Relaxed structures from a DFT study of interstitial Fe in YAl3N4 (Cm)

They can include metastable forms and reference structures, such as a clean host or a free molecule. Learned potentials proposed many of the starting structures, and made any amorphous part.

A periodic cell (Al27FeN36Y9, net moment 4 μB), relaxed in DD-RSH-CAM:
73
Lattice="0 -9.8123 0 9.1326 0 5.0285 -8.6343 -4.9061 5.0669" pbc="T T T"
Y 0.028 -9.761 0.06
Y 0.025 -3.32 0.058
N 0.166 -1.635 1.33
N 0.317 -8.057 1.425
N 0.319 -5.025 1.423
Al 2.275 -8.093 1.698
Al 2.277 -4.991 1.694
Al 1.864 -1.636 2.087
Al -1.351 -1.637 2.444
Al -1.322 -8.189 2.509
Al -1.323 -4.896 2.509
Fe 0.859 -6.537 2.893
N -1.245 -9.84 3.439
N 4.73 -8.19 3.386
N 4.729 -4.896 3.386
N -1.246 -3.245 3.44
N 4.751 -1.636 3.416
N -1.273 -6.543 3.5
N -4.592 -9.749 3.788
N -4.678 -6.54 3.836
N -4.592 -3.334 3.786
N 1.271 -11.447 3.979
N 7.205 -9.775 4.033
N 7.191 -6.542 3.982
N 7.205 -3.308 4.033
Al -5.41 -11.448 4.148
Al -5.505 -8.171 4.332
Al -5.505 -4.912 4.332
Al 6.297 -8.163 4.489
N 0.88 -8.078 4.484
N 0.877 -5.004 4.487
Al 6.296 -4.921 4.489
Al 6.348 -1.635 4.487
Al 0.297 -9.814 4.602
Al 0.296 -3.269 4.603
Y 3.028 -8.12 4.861
Y 3.027 -4.965 4.863
Y -2.771 -13.071 5.042
Y -2.768 -9.825 5.043
Y -2.848 -6.542 5.03
Y 3.232 -1.636 5.018
Al 0.137 -6.542 5.139
N -5.441 -11.449 6.029
N 3.336 -9.734 6.262
N 3.304 -6.543 6.302
N 3.335 -3.349 6.261
N -2.499 -11.448 6.374
N -2.52 -8.17 6.365
N -5.703 -8.146 6.429
N -5.704 -4.937 6.426
N -2.52 -4.914 6.363
N 6.002 -1.636 6.447
N 6.075 -8.155 6.471
N 6.074 -4.929 6.47
N 0.064 -13.042 6.642
N 0.063 -9.853 6.639
Al 5.063 -9.749 7.001
N 0.005 -6.542 6.959
Al 5.039 -6.542 7.021
Al 5.061 -3.334 7
Al -0.871 -11.448 7.185
Al -0.895 -8.23 7.261
Al -0.895 -4.854 7.261
Al 1.875 -9.79 7.419
Al 1.875 -3.296 7.42
Al -3.956 -11.449 7.491
Al -3.955 -8.163 7.513
Al 1.892 -6.544 7.548
Al -3.955 -4.922 7.512
N 2.04 -11.448 8.367
N 1.976 -8.207 8.505
N 1.976 -4.88 8.505
Y 0.538 -11.447 9.976

A periodic cell (Al27FeN36Y9, net moment 2 μB), relaxed in DD-RSH-CAM with forces of up to 0.12 eV/Å left:
73
Lattice="0 -9.8123 0 9.1326 0 5.0285 -8.6343 -4.9061 5.0669" pbc="T T T"
Y 0.136 -6.543 0.09
N 0.075 -8.276 1.337
N 0.07 -4.81 1.34
N 0.143 -1.639 1.371
Al 1.677 -8.603 2.133
Al 1.658 -4.459 2.15
Al 1.85 -1.633 2.109
Al -1.365 -8.207 2.494
Al -1.37 -4.881 2.495
Al -1.343 -1.639 2.492
Fe 2.173 -6.53 2.791
N -1.247 -9.831 3.507
N 4.851 -8.227 3.467
N -1.203 -6.544 3.452
N 4.851 -4.868 3.464
N -1.249 -3.257 3.511
N 4.735 -1.64 3.461
N -4.619 -9.791 3.926
N -4.617 -3.303 3.92
N 1.273 -11.449 3.988
N 1.211 -8.23 3.991
N -4.634 -6.545 3.959
N 1.209 -4.852 3.999
Al -5.475 -11.456 4.401
Al -5.511 -8.175 4.442
Al -5.51 -4.917 4.439
Al 6.403 -8.184 4.508
Al 6.403 -4.907 4.506
Al 6.328 -1.638 4.481
Al 0.355 -9.842 4.552
Al 0.333 -6.543 4.582
Al 0.352 -3.241 4.558
Y 3.257 -8.144 4.966
Y -2.723 -6.546 5.034
Y 3.259 -4.946 4.968
Y -2.755 -13.058 5.11
Y -2.751 -9.846 5.108
Y 3.219 -1.638 5.053
N -5.545 -11.481 6.306
N 3.36 -9.794 6.356
N -2.545 -8.166 6.38
N 3.386 -6.546 6.375
N -2.544 -4.927 6.38
N 3.359 -3.295 6.355
N -2.462 -11.452 6.461
N 6.045 -8.179 6.522
N 0.116 -6.545 6.537
N 6.043 -4.911 6.521
N 6.031 -1.639 6.501
N 0.127 -9.81 6.556
N -5.8 -8.082 6.555
N -5.798 -5.003 6.553
N 0.126 -3.278 6.559
Al 5.059 -9.797 7.108
Al -0.857 -8.184 7.145
Al 5.069 -6.546 7.119
Al -0.856 -4.905 7.146
Al 5.059 -3.292 7.105
Al -0.791 -11.451 7.211
Al 1.911 -9.807 7.489
Al 1.928 -6.547 7.482
Al 1.911 -3.285 7.489
Al -3.914 -11.456 7.603
Al -3.96 -8.169 7.559
Al -3.96 -4.925 7.558
N 2.011 -11.452 8.472
N 2.014 -8.174 8.484
N 2.014 -4.919 8.482
N -1.406 -8.154 9.007
N -1.404 -4.935 9.009
N -1.305 -11.451 9.095
Y 0.491 -8.128 10.046
Y 0.495 -4.959 10.047

A periodic cell (Al27FeN36Y9, charge -3, net moment 1 μB), relaxed in DD-RSH-CAM with forces of up to 0.20 eV/Å left:
73
Lattice="0 -9.8123 0 9.1326 0 5.0285 -8.6343 -4.9061 5.0669" pbc="T T T"
N 0.071 -8.257 1.438
N 0.239 -4.976 1.379
N 0.237 -1.678 1.397
N 2.848 -6.662 2.373
Al 1.789 -4.963 2.413
Al 1.622 -8.363 2.459
Al -1.4 -8.193 2.529
Al -1.306 -4.938 2.471
N 2.827 -3.333 2.547
Al 1.774 -1.701 2.454
Al -1.302 -1.637 2.486
N 2.817 -9.882 2.666
Al 4.733 -9.827 2.689
Al 4.819 -6.578 2.692
Al 4.731 -3.289 2.683
N -1.288 -3.302 3.438
N -1.391 -9.847 3.535
N -1.375 -6.543 3.511
N -4.598 -9.681 3.568
N 5.061 -8.195 3.586
N -4.617 -6.405 3.624
N 5.046 -4.94 3.563
N -4.52 -3.127 3.612
N 5.047 -1.659 3.569
Al -5.497 -11.317 3.687
Al -5.505 -8.058 3.809
Al -5.548 -4.73 3.937
N 1.009 -11.472 4.2
N 0.983 -8.204 4.206
N 1.059 -4.967 4.167
Al 6.616 -8.173 4.542
Al 6.609 -4.918 4.519
Al 6.6 -1.627 4.518
Al 0.18 -9.844 4.619
Al 0.195 -6.562 4.599
Al 0.252 -3.312 4.566
Y 3.186 -8.153 4.731
Y 3.225 -4.854 4.793
Y 3.201 -1.591 4.771
Y -2.78 -13.087 5.074
Y -8.232 -11.538 5.087
Y -2.968 -9.838 5.096
Y -8.31 -8.221 5.066
Y -2.934 -6.54 5.087
Y -8.264 -4.935 5.073
Fe -5.495 -12.592 5.775
N 3.391 -9.765 6.141
N 3.389 -6.53 6.129
N 3.422 -3.236 6.169
N -2.538 -11.46 6.423
N -2.614 -8.196 6.406
N 6.129 -8.127 6.439
N -2.597 -4.918 6.425
N 6.165 -4.879 6.417
N 6.173 -1.593 6.417
N -0.02 -9.792 6.532
N -0.03 -6.539 6.519
N -0.021 -3.284 6.493
Al 5.152 -9.743 6.828
Al 5.121 -6.476 6.867
Al 5.184 -3.223 6.86
Al -0.822 -11.443 7.179
Al 1.798 -9.747 7.171
Al -0.884 -8.169 7.162
Al 1.814 -6.496 7.176
Al -0.865 -4.908 7.176
Al 1.808 -3.245 7.17
N 1.915 -11.39 8.062
N 1.932 -8.121 8.129
N 1.933 -4.867 8.088
N -1.113 -11.453 9.082
N -1.153 -8.178 9.067
N -1.137 -4.903 9.071

A periodic cell (Al27FeN36Y9, charge -3, net moment 3 μB), relaxed in DD-RSH-CAM with forces of up to 0.16 eV/Å left:
73
Lattice="0 -9.8123 0 9.1326 0 5.0285 -8.6343 -4.9061 5.0669" pbc="T T T"
N 0.068 -8.228 1.448
N 0.24 -4.967 1.357
N 0.237 -1.638 1.377
N 2.817 -6.634 2.433
Al 1.766 -4.939 2.418
Al -1.421 -8.183 2.534
Al -1.305 -4.926 2.461
Al 1.749 -1.686 2.452
Al -1.309 -1.633 2.472
N 2.768 -9.833 2.603
Al 4.719 -9.768 2.617
Al 1.51 -8.367 2.567
N 2.816 -3.308 2.552
Al 4.836 -6.582 2.674
Al 4.729 -3.269 2.669
N -1.28 -3.29 3.412
N -1.389 -9.838 3.531
N -1.373 -6.532 3.512
N 5.04 -4.929 3.537
N -4.448 -3.176 3.521
N 5.031 -1.614 3.522
N -4.624 -9.768 3.596
N 5.061 -8.187 3.593
N -4.629 -6.433 3.633
Al -5.497 -11.445 3.717
Al -5.493 -8.109 3.834
Al -5.498 -4.711 3.88
N 1.011 -11.456 4.204
N 1.046 -4.953 4.171
N 0.96 -8.198 4.286
Al 6.611 -8.181 4.549
Al 6.597 -4.919 4.499
Al 6.587 -1.601 4.485
Al 0.182 -6.54 4.629
Al 0.243 -3.299 4.56
Al 0.165 -9.851 4.655
Y 3.196 -8.147 4.74
Y 3.222 -4.87 4.77
Y 3.209 -1.587 4.755
Y -2.777 -13.085 5.102
Y -8.257 -11.532 5.058
Y -2.963 -9.84 5.094
Y -8.334 -8.199 5.063
Y -2.93 -6.526 5.086
Y -8.246 -4.891 5.06
Fe -5.551 -12.729 5.948
N 3.395 -9.765 6.133
N 3.399 -6.527 6.131
N 3.423 -3.238 6.129
N -2.499 -11.433 6.426
N -2.607 -8.188 6.395
N -2.535 -4.934 6.425
N 6.171 -4.901 6.39
N 6.177 -1.588 6.382
N 6.116 -8.147 6.456
N -0.004 -6.541 6.545
N 0.003 -3.281 6.493
N -0.004 -9.792 6.558
Al 5.137 -9.776 6.846
Al 5.21 -3.236 6.797
Al 5.124 -6.489 6.874
Al -0.801 -11.444 7.183
Al 1.823 -9.757 7.184
Al -0.88 -8.167 7.162
Al 1.836 -6.509 7.191
Al -0.834 -4.906 7.182
Al 1.82 -3.251 7.158
N 1.922 -11.403 8.063
N 1.959 -4.874 8.089
N 1.946 -8.133 8.153
N -1.127 -11.457 9.08
N -1.17 -8.17 9.06
N -1.116 -4.888 9.08

A periodic cell (Al27FeN36Y9, charge -3, net moment 5 μB), relaxed in DD-RSH-CAM with forces of up to 0.17 eV/Å left:
73
Lattice="0 -9.8123 0 9.1326 0 5.0285 -8.6343 -4.9061 5.0669" pbc="T T T"
N 0.233 -4.986 1.369
N 0.24 -1.659 1.392
N 0.125 -8.238 1.457
Al 1.779 -4.983 2.412
Al -1.393 -8.189 2.524
N 2.835 -6.698 2.505
Al -1.301 -4.941 2.459
Al 1.766 -1.706 2.462
Al -1.301 -1.634 2.478
Al 1.588 -8.378 2.573
N 2.818 -3.342 2.551
N 2.802 -9.877 2.678
Al 4.728 -9.831 2.688
Al 4.819 -6.591 2.73
Al 4.724 -3.292 2.674
N -1.267 -3.303 3.414
N -1.387 -9.845 3.527
N -4.577 -9.642 3.532
N -1.374 -6.542 3.513
N 5.062 -8.217 3.599
N -4.601 -6.396 3.604
N 5.045 -4.937 3.559
N -4.493 -3.109 3.581
N 5.053 -1.662 3.557
Al -5.508 -11.268 3.714
Al -5.5 -8.044 3.769
Al -5.513 -4.724 3.903
N 1.011 -11.475 4.212
N 1.048 -4.973 4.173
N 0.961 -8.215 4.282
Al 6.619 -8.185 4.537
Al 6.607 -4.913 4.512
Al 6.613 -1.626 4.505
Al 0.16 -9.863 4.642
Al 0.179 -6.558 4.622
Al 0.256 -3.316 4.558
Y 3.202 -8.148 4.763
Y 3.218 -4.862 4.783
Y 3.211 -1.594 4.773
Y -2.744 -3.3 5.03
Y -8.266 -11.527 5.057
Y -2.991 -9.85 5.083
Y -8.285 -8.216 5.072
Y -2.944 -6.553 5.088
Y -8.234 -4.919 5.077
Fe -5.543 -12.535 5.791
N 3.397 -9.776 6.141
N 3.399 -6.52 6.144
N 3.427 -3.247 6.158
N -2.59 -11.492 6.416
N -2.619 -8.212 6.401
N 6.15 -8.125 6.422
N -2.603 -4.925 6.422
N 6.178 -4.877 6.403
N 6.19 -1.584 6.396
N -0.047 -9.81 6.54
N -0.039 -6.537 6.534
N -0.035 -3.286 6.483
Al 5.166 -9.744 6.815
Al 5.193 -3.21 6.839
Al 5.144 -6.468 6.857
Al -0.849 -11.455 7.168
Al 1.789 -9.75 7.156
Al -0.891 -8.178 7.164
Al 1.808 -6.484 7.181
Al -0.868 -4.908 7.179
Al 1.815 -3.232 7.16
N 1.91 -11.384 8.038
N 1.925 -8.118 8.114
N 1.945 -4.852 8.088
N -1.142 -11.46 9.057
N -1.142 -8.183 9.068
N -1.114 -4.899 9.075

A periodic cell (Al27FeN36Y9, charge -1, net moment 3 μB), relaxed in DD-RSH-CAM with forces of up to 0.13 eV/Å left:
73
Lattice="0 -9.8123 0 9.1326 0 5.0285 -8.6343 -4.9061 5.0669" pbc="T T T"
N 0.273 -4.941 1.356
N 0.27 -1.584 1.353
N 0.057 -8.168 1.46
N 2.812 -9.689 2.444
Al 1.8 -4.917 2.418
N 2.811 -3.26 2.374
Al 1.798 -1.604 2.414
Al -1.419 -8.168 2.547
N 2.81 -6.645 2.456
Al -1.264 -4.918 2.453
Al -1.262 -1.604 2.455
Al 1.494 -8.159 2.585
Al 4.776 -9.789 2.709
Al 4.773 -6.548 2.705
Al 4.698 -3.266 2.667
Al -5.434 -8.161 3.298
N -1.201 -3.261 3.377
N -1.372 -9.832 3.523
N -1.371 -6.5 3.522
N -4.622 -9.803 3.639
N 5.038 -8.168 3.61
N -4.617 -6.521 3.643
N 5.003 -4.908 3.568
N -4.422 -3.259 3.56
N 5.003 -1.62 3.564
Al -5.49 -11.516 3.806
Al -5.49 -4.814 3.8
N 1.085 -11.4 4.18
N 1.083 -4.929 4.182
N 0.964 -8.166 4.314
Al 6.587 -4.908 4.494
Al 0.306 -3.259 4.535
Al 6.585 -1.612 4.493
Al 0.175 -9.825 4.645
Al 6.593 -8.167 4.558
Al 0.175 -6.506 4.643
Y 3.193 -8.168 4.779
Y 3.225 -4.927 4.85
Y 3.225 -1.604 4.846
Y -2.67 -3.267 4.999
Y -8.289 -11.498 5.065
Y -2.935 -9.82 5.098
Y -8.357 -8.169 5.071
Y -2.93 -6.523 5.097
Y -8.29 -4.836 5.064
Fe -5.475 -13.079 5.998
N 3.399 -9.751 6.228
N 3.405 -6.592 6.237
N 3.426 -3.265 6.172
N -2.612 -11.471 6.411
N -2.63 -8.173 6.413
N -2.614 -4.873 6.412
N 6.19 -4.904 6.392
N 6.192 -1.618 6.394
N 6.106 -8.169 6.479
N -0.032 -3.26 6.466
N -0.052 -9.814 6.553
N -0.051 -6.518 6.55
Al 5.23 -3.26 6.816
Al 5.194 -9.855 6.872
Al 5.2 -6.48 6.876
Al -0.881 -11.453 7.175
Al 1.756 -9.819 7.216
Al -0.909 -8.165 7.166
Al 1.755 -6.516 7.217
Al -0.882 -4.881 7.174
Al 1.79 -3.26 7.173
N 1.941 -11.446 8.102
N 1.937 -4.886 8.1
N 1.905 -8.166 8.182
N -1.156 -11.45 9.072
N -1.179 -8.166 9.067
N -1.157 -4.881 9.07

A periodic cell (Al27FeN36Y9, charge +1, net moment 3 μB), relaxed in DD-RSH-CAM with forces of up to 0.15 eV/Å left:
73
Lattice="0 -9.8123 0 9.1326 0 5.0285 -8.6343 -4.9061 5.0669" pbc="T T T"
N 0.16 -8.17 1.335
N 0.151 -4.894 1.332
N 0.16 -1.617 1.335
Al 1.968 -8.036 2.038
Al 1.969 -1.749 2.037
Al 1.849 -4.892 2.081
Al -1.33 -4.896 2.448
Al -1.394 -1.678 2.449
Fe 0.584 -9.8 2.52
Al -1.393 -8.114 2.451
N 4.693 -8.161 3.418
N -1.216 -6.52 3.439
N -1.216 -3.272 3.439
N 4.692 -1.631 3.417
N -1.243 -9.802 3.493
N 4.718 -4.896 3.45
N -4.656 -9.797 3.942
N 1.285 -4.891 3.948
N -4.632 -13.064 3.966
N 1.27 -11.421 3.99
N 1.271 -8.173 3.991
N -4.631 -6.529 3.965
N 7.194 -6.535 3.963
N 7.193 -3.247 3.963
Al -5.522 -8.162 4.45
Al 6.3 -1.621 4.449
Al -5.521 -11.432 4.45
Al 6.3 -8.161 4.45
Al 0.388 -6.52 4.472
Al -5.519 -4.892 4.463
Al 6.316 -4.892 4.48
Al 0.388 -3.262 4.472
Al 0.392 -9.797 4.765
Y 3.216 -11.434 5.042
Y 3.217 -8.166 5.042
Y 3.206 -4.895 5.042
Y -2.71 -13.067 5.054
Y -2.761 -9.801 5.063
Y -2.709 -6.533 5.053
N -2.555 -11.433 6.396
N 3.337 -9.8 6.38
N -2.555 -8.168 6.395
N 3.349 -6.531 6.376
N -2.577 -4.894 6.38
N 3.349 -3.258 6.376
N -5.775 -11.387 6.513
N -5.775 -8.21 6.513
N 6.012 -8.16 6.502
N 0.091 -6.526 6.524
N -5.81 -4.893 6.516
N 6.022 -4.892 6.508
N 0.091 -3.258 6.524
N 6.012 -1.625 6.501
N 0.098 -9.798 6.631
Al 5.045 -9.799 7.119
Al 5.044 -6.517 7.125
Al -0.882 -4.892 7.12
Al 5.043 -3.267 7.126
Al -0.88 -11.452 7.176
Al -0.88 -8.144 7.176
Al -4.003 -11.421 7.526
Al 1.908 -9.802 7.543
Al -4.003 -8.184 7.526
Al 1.879 -6.533 7.486
Al -4.032 -4.896 7.51
Al 1.878 -3.258 7.486
N 1.994 -11.448 8.496
N 1.994 -8.156 8.495
N 2.011 -4.896 8.463
N -1.465 -14.703 8.992
Y 0.479 -4.894 9.988
Y 0.49 -11.437 10.089
Y 0.491 -8.163 10.088

A periodic cell (Al27FeN36Y9, charge +4), relaxed in DD-RSH-CAM with forces of up to 0.10 eV/Å left:
73
Lattice="0 -9.8123 0 9.1326 0 5.0285 -8.6343 -4.9061 5.0669" pbc="T T T"
N -0.159 -1.633 1.216
N 0.119 -8.132 1.412
N 0.135 -4.95 1.442
Al 1.882 -8.184 2.019
Al 1.903 -4.889 2.043
Al 1.515 -1.631 1.99
Al -1.298 -8.203 2.54
Al -1.302 -4.888 2.545
Al -1.392 -11.449 2.553
Al -3.412 -6.549 2.558
N 5.043 -8.131 3.409
N 5.028 -4.935 3.413
N -1.216 -9.806 3.512
N -1.696 -6.544 3.489
N -1.208 -3.285 3.514
N 5.043 -1.627 3.496
N 1.273 -1.632 3.849
N -4.646 -9.794 3.894
N 1.426 -8.209 3.932
N -4.748 -6.543 3.895
N -4.638 -3.287 3.903
N 1.48 -4.87 3.97
Al -5.642 -8.231 4.215
Al -5.637 -4.854 4.207
Al -5.47 -11.447 4.401
Al 0.419 -9.829 4.454
Al 0.432 -3.258 4.456
Al 6.53 -8.023 4.615
Al 6.538 -5.047 4.599
Fe 1.233 -6.537 4.75
Y 3.271 -1.667 4.85
Al 6.601 -1.63 4.754
Y 3.489 -8.298 4.926
Y 3.572 -4.878 5.034
Y -8.49 -14.643 5.086
Y -8.438 -11.438 5.102
Y -2.75 -9.695 5.06
Y -8.493 -8.258 5.102
Y -2.741 -3.377 5.067
Al -1.589 -6.541 5.347
N 2.587 -6.592 5.811
N -6.143 -8.092 6.219
Y -4.409 -6.533 6.175
N -6.152 -4.983 6.21
N -2.474 -11.438 6.283
N 3.418 -9.898 6.264
N -2.324 -7.95 6.302
N -2.32 -5.127 6.298
N 3.425 -3.219 6.284
N 0.193 -9.865 6.435
N 0.07 -6.541 6.361
N 0.193 -3.215 6.435
N -5.746 -11.445 6.507
N 6.043 -8.172 6.513
N 6.029 -4.916 6.502
N 6.059 -1.635 6.582
Al -0.792 -11.444 7.078
Al 5.076 -9.843 7.106
Al -0.546 -8.265 7.098
Al -0.54 -4.819 7.097
Al 5.084 -3.231 7.12
Al 1.932 -9.893 7.357
Al 1.796 -6.555 7.427
Al 1.928 -3.201 7.359
Al -3.887 -11.441 7.451
Al -2.959 -8.208 7.997
Al -2.949 -4.863 7.995
N 1.885 -4.897 8.247
N 1.88 -8.205 8.264
N 2.062 -11.455 8.419
N -1.192 -11.442 9.023
N -1.344 -8.218 8.983
N -1.343 -4.86 8.983

A periodic cell (Al27FeN36Y9, charge +4, net moment 4 μB), relaxed in DD-RSH-CAM with forces of up to 0.17 eV/Å left:
73
Lattice="0 -9.8123 0 9.1326 0 5.0285 -8.6343 -4.9061 5.0669" pbc="T T T"
N -0.174 -1.635 1.209
N 0.134 -8.139 1.4
N 0.143 -4.945 1.419
Al 1.906 -8.217 1.992
Al 1.917 -4.858 2.008
Al 1.5 -1.632 1.983
Al -1.271 -8.227 2.538
Al -1.275 -4.86 2.54
Al -1.398 -11.449 2.554
Al -3.361 -6.545 2.576
N 5.045 -8.124 3.432
N 5.036 -4.953 3.434
N -1.21 -9.815 3.521
N -1.578 -6.544 3.533
N -1.204 -3.273 3.522
N 5.035 -1.632 3.508
N 1.278 -1.632 3.842
N -4.639 -9.791 3.898
N 1.466 -8.306 3.872
N -4.685 -6.543 3.913
N 1.505 -4.767 3.893
N -4.634 -3.291 3.903
Al -5.624 -8.216 4.204
Al -5.62 -4.869 4.198
Al -5.464 -11.448 4.397
Al 0.433 -9.849 4.447
Al 0.443 -3.237 4.445
Al 6.532 -8.02 4.633
Fe 1.032 -6.539 4.586
Al 6.534 -5.057 4.626
Al 6.603 -1.633 4.769
Y 3.444 -8.294 4.906
Y 3.272 -1.657 4.868
Y 3.479 -4.844 4.96
Y -8.481 -14.65 5.076
Y -8.427 -11.441 5.098
Y -2.746 -9.702 5.065
Y -8.485 -8.253 5.085
Y -2.741 -3.377 5.068
Al -1.646 -6.542 5.402
N 2.555 -6.576 5.8
N -6.147 -8.08 6.191
Y -4.434 -6.536 6.201
N -6.152 -4.996 6.185
N -2.467 -11.444 6.288
N 3.426 -9.88 6.27
N -2.353 -7.965 6.324
N -2.349 -5.116 6.321
N 3.432 -3.227 6.283
N 0.195 -9.86 6.44
N 0.026 -6.542 6.419
N 0.195 -3.221 6.44
N -5.737 -11.447 6.502
N 6.083 -8.162 6.545
N 6.078 -4.924 6.542
N 6.054 -1.636 6.592
Al -0.786 -11.446 7.087
Al 5.081 -9.834 7.111
Al -0.57 -8.275 7.119
Al -0.564 -4.81 7.118
Al 5.086 -3.247 7.118
Al 1.939 -9.882 7.362
Al 1.746 -6.552 7.408
Al 1.936 -3.211 7.362
Al -3.874 -11.446 7.46
Al -2.973 -8.219 8.023
Al -2.966 -4.861 8.021
N 1.899 -4.908 8.247
N 1.894 -8.19 8.258
N 2.067 -11.454 8.413
N -1.351 -14.67 8.997
N -1.187 -11.445 9.034
N -1.354 -8.224 8.998
